When MnPSe3 (R-3) (at 8 GPa) is calculated with DFT-LDA, the magnetization M is 0.00 μB per atom.

When MnFeCo2Ni4 (Pmm2) (+2% uniaxial strain along [100], other dimensions held) is calculated with DFT (PBE), the magnetization M is 1.44 μB per atom.

We ran LAK on K3MoI6 (Fm-3m) and found that its magnetization M is 0.30 μB per atom.

When VSn2Se6 (P-3m1) (+3.38% shear strain between [11-20] and [0001]) is calculated with PBE+D3(BJ), the magnetization M is 0.13 μB per atom.

We ran TPSS on L12 PtNi3 (Pm-3m) (at 4 GPa) and found that its magnetization M is 0.62 μB per atom. In the lab, PtNi3 (Cu3Au type, Pm-3m) at ambient pressure shows a saturation moment per atom of 0.415 μB (0 K, ordered state).

When CoTiF6 (Fm-3m) (-4.5% biaxial strain in the (001) plane, other dimensions held) is calculated with HSE06 hybrid DFT (remark: not the ground state), the magnetization M is 0.38 μB per atom.

When Li12Mn4SO11 (Amm2) is calculated with r2SCAN meta-GGA (remark: not the ground state), the magnetization M is 0.57 μB per atom.

When K6IrCrF12 (R-3m) (at 4 GPa) is calculated with DFT (PBE), the magnetization M is 0.15 μB per atom.

When nickel chromite (Fd-3m) (+4.5% biaxial strain in the (001) plane) is calculated with DFT (PBEsol), the magnetization M is 0.57 μB per atom. Experimentally, unstrained NiCr2O4 (spinel, Fd-3m) has a saturation moment per atom of 0.0471 μB.

We ran DFT-LDA on Mn6In2CN (P4/mmm) and found that its magnetization M is 0.70 μB per atom.

We ran r2SCAN meta-GGA on RhCo (R-3m) and found that its magnetization M is 1.37 μB per atom.

When RuPd2Co3Si3 (Amm2) (+1.5% shear strain between [001] and [100]) is calculated with r2SCAN meta-GGA, the magnetization M is 0.42 μB per atom.

We ran RPBE on chromium thiophosphate (C2/m) (-0.75% biaxial strain in the (001) plane) and found that its magnetization M is 0.50 μB per atom.

When a sheet of MnBiSbTe4 is calculated with DFT (PBEsol), the magnetization M is 0.71 μB per atom.

When TiWCu4 (F-43m) is calculated with SCAN, the magnetization M is 0.46 μB per atom.

When FeCo3PdNi3 (P-4m2) (+2.4% uniaxial strain along [001]) is calculated with DFT (PBEsol), the magnetization M is 1.22 μB per atom.

When FePtPdNi (Pmmm) (+2% uniaxial strain along [010]) is calculated with DFT (PBE), the magnetization M is 1.19 μB per atom.

We ran r2SCAN+rVV10 on MnRu2Al (I4/mmm) (-2% biaxial strain in the (001) plane) and found that its magnetization M is 0.00 μB per atom.

When Zr2FePt3 (R-3m) (+5.4% shear strain between [0001] and [1-100]) is calculated with DFT (PBEsol) (remark: doubtful), the magnetization M is 0.30 μB per atom.

When paraelectric hexagonal ScMnO3 is calculated with r2SCAN meta-GGA, the magnetization M is 0.80 μB per atom.

We ran DFT (PBE) on NbWV2O8 (P2/m) (-1.5% uniaxial strain along [100]) and found that its magnetization M is 0.34 μB per atom.

When KFe2S6 (Fd-3m) (at 8 GPa) is calculated with TPSS (remark: not the ground state), the magnetization M is 0.29 μB per atom.

When V3CrO8 (C2/m) (-1.5% biaxial strain in the (100) plane) is calculated with DFT (PBE), the magnetization M is 0.41 μB per atom.

We ran PBE+U on V3Ag4ZnO8 (C2/m) and found that its magnetization M is 0.06 μB per atom.

We ran PBE+U on Eu12Zn6Ge (Im-3) and found that its magnetization M is 4.78 μB per atom.

We ran DFT (PBE) on NiPt (R-3m) and found that its magnetization M is 0.49 μB per atom. Experiment gives NiPt (disordered, Fm-3m) a saturation moment per atom of 0.25 μB (disordered, vibrating sample magnetometer).

When β-chromium(III) phosphate is calculated with DFT (PBEsol) (remark: not the ground state), the magnetization M is 0.50 μB per atom.

We ran r2SCAN meta-GGA on cobalt (Fm-3m) (spins ferromagnetic) and found that its magnetization M is 1.83 μB per atom. In experiments on Co (fcc, Fm-3m), the saturation moment per atom is 1.7 μB (bulk phase value).

When Ta2CrAg2 (Fmmm) (at 7.5 GPa) is calculated with r2SCAN meta-GGA, the magnetization M is 0.78 μB per atom.

When ScMn2Sb2 (P-3m1) (+2.4% biaxial strain in the (0001) plane, other dimensions held) is calculated with AM05, the magnetization M is 0.00 μB per atom.

We ran DFT (PBEsol) on Fe2CoNi (P2/m) (+1% uniaxial strain along [010]) and found that its magnetization M is 1.86 μB per atom.

We ran PBE+U on Zn2FeBiO6 (Cmc2_1) and found that its magnetization M is 0.48 μB per atom.